Simulation summary

compound	symmetry	functional	remark	ΔE_f [eV/atom]
NpNi2Pb2	I4/mmm	DFT (LDA)	doubtful: it includes the strain energy of another functional's geometry	0.5